Calculated properties

When Tm6Ni2Sn [Immm] is calculated with PBE (remark: 4f levels left out), the calculated Eg sampled on the k-grid (possibly larger than the full-zone gap, set to 0 when less than 0.1 eV) is 0.00 eV.
We ran r2SCAN on Co2InGaO5 [P63/mmc] and found that its calculated Eg sampled on the k-grid (possibly larger than the full-zone gap, set to 0 when less than 0.1 eV) is 0.37 eV.
We ran PBE+U on monoclinic NiTi₂As₂O₁₀ [P2₁/c] and found that its calculated Eg sampled on the k-grid (possibly larger than the full-zone gap, set to 0 when less than 0.1 eV) is 3.01 eV.
When Ag2CrFeO4 [C2] is calculated with r2SCAN, the calculated Eg sampled on the k-grid (possibly larger than the full-zone gap, set to 0 when less than 0.1 eV) is 1.07 eV.
When monoclinic potassium lithium cobalt oxide (KLiCoO₂) [C2/m] is calculated with r2SCAN, the calculated Eg sampled on the k-grid (possibly larger than the full-zone gap, set to 0 when less than 0.1 eV) is 1.60 eV.
We ran r2SCAN on orthorhombic lead chromium niobium oxide (PbCr₂Nb₂O₉) [Cmc2₁] and found that its calculated Eg sampled on the k-grid (possibly larger than the full-zone gap, set to 0 when less than 0.1 eV) is 0.97 eV.
When Sr2PrCr3O8 [P4/mmm] is calculated with PBE+U (remark: 4f levels left out), the calculated Eg sampled on the k-grid (possibly larger than the full-zone gap, set to 0 when less than 0.1 eV) is 0.00 eV.
When Cu2CoInF7 [Imma] is calculated with PBE+U, the calculated Eg sampled on the k-grid (possibly larger than the full-zone gap, set to 0 when less than 0.1 eV) is 0.23 eV.